Calculations on NaInF4 (R-3m, #166) with GGA-PBEsol yield an ε(0) of 9.